DFT results

Within hybrid DFT (HSE06), the (010) face of Fe5Ni intermetallic [C2/m] (3.6 Å thin film) (remark: not the ground state; doubtful: it includes the strain energy of another functional's geometry) is found to have a specific surface energy of 1.5 J m⁻². A neutral Pt-on-Sn antisite in Pt5AlSn [P4/mmm] (28-atom cell, from the pure elements) was studied in r2SCAN+SOC (remark: doubtful: it includes the strain energy of another functional's geometry), where its E_form equals 1.7 eV.